With LAK on r2SCAN geometries, we obtain for a Zn atom (neighbours O at 1.96, 1.99, 2.01 and 2.04 Å; nearest metal Zn at 2.80 Å; 2.01 Å from the defect) at an O vacancy (charge +1; the missing O was bonded to 2 In and 2 Zn; nearest metals Zn at 2.0 Å, In at 2.0 Å, In at 2.4 Å, Zn at 2.8 Å and In at 3.4 Å) in amorphous In-Ga-Zn oxide (In:Ga:Zn = 2:1:3) (remark: not checked against measurements; a learned potential made the glass; it may ionize in a larger cell; the isotropic part lacks core polarization; this form is never the stable one in HSE06) an isotropic part of the ⁶⁷Zn hyperfine interaction of 11.2 MHz, a smallest-magnitude principal value of the ⁶⁷Zn hyperfine tensor of 8.7 MHz, a ⁶⁷Zn hyperfine principal value (intermediate in magnitude) of 10.8 MHz and a largest-magnitude principal value of the ⁶⁷Zn hyperfine tensor of 14.0 MHz. With r2SCAN, we obtain for a Zn atom (neighbours O at 1.90, 1.95 and 2.03 Å; nearest metal Zn at 2.66 Å; 2.04 Å from the defect) at an O vacancy (charge +1; the missing O was bonded to 1 In and 3 Zn; nearest metals Zn at 2.0 Å, Zn at 2.2 Å, In at 2.4 Å, Zn at 2.8 Å and Zn at 3.4 Å) in amorphous In-Zn-O with In:Zn = 1:3 (remark: not checked against measurements; a learned potential made the glass; it may ionize in a larger cell; the isotropic part lacks core polarization; this form is never the stable one in HSE06) an isotropic part of the ⁶⁷Zn hyperfine interaction of 99.0 MHz, a smallest-magnitude principal value of the ⁶⁷Zn hyperfine tensor of 90.0 MHz, a ⁶⁷Zn hyperfine principal value (intermediate in magnitude) of 100 MHz and a largest-magnitude principal value of the ⁶⁷Zn hyperfine tensor of 107 MHz. With r2SCAN, we obtain for a Zn atom (neighbours O at 1.86, 1.90 and 2.05 Å; nearest metal In at 2.95 Å; 1.92 Å from the defect) at an O vacancy (charge +1; the missing O was bonded to 1 In and 3 Zn; nearest metals Zn at 1.9 Å, Zn at 2.1 Å, In at 2.1 Å, Zn at 2.5 Å and Ga at 3.3 Å) in InGaZnO₄ (amorphous) (remark: not checked against measurements; a learned potential made the glass; it may ionize in a larger cell; the isotropic part lacks core polarization; this form is never the stable one in HSE06) an isotropic part of the ⁶⁷Zn hyperfine interaction of 158 MHz, a smallest-magnitude principal value of the ⁶⁷Zn hyperfine tensor of 150 MHz, a ⁶⁷Zn hyperfine principal value (intermediate in magnitude) of 153 MHz and a largest-magnitude principal value of the ⁶⁷Zn hyperfine tensor of 170 MHz. Calculations on a Zn atom (neighbours O at 1.93, 1.96 and 1.97 Å; H at 1.80 Å; nearest metal Zn at 2.88 Å; 1.8 Å from the defect) at an O vacancy holding two H (charge +1; as two H on metals; the missing O was bonded to 1 In and 3 Zn; nearest metals Zn at 1.8 Å, Zn at 1.9 Å, Zn at 2.1 Å, In at 2.6 Å and Ga at 3.2 Å) in amorphous 1:1:4 indium-gallium-zinc oxide with r2SCAN (remark: a learned potential made the glass; the isotropic part lacks core polarization; this form is never the stable one in HSE06) yield an isotropic part of the ⁶⁷Zn hyperfine interaction of 16.4 MHz, a smallest-magnitude principal value of the ⁶⁷Zn hyperfine tensor of 10.2 MHz, a ⁶⁷Zn hyperfine principal value (intermediate in magnitude) of 13.4 MHz and a largest-magnitude principal value of the ⁶⁷Zn hyperfine tensor of 25.8 MHz.